AsGaLa2Pd2 (space group Imm2) by PBEsol => formation energy -1.02 eV/atom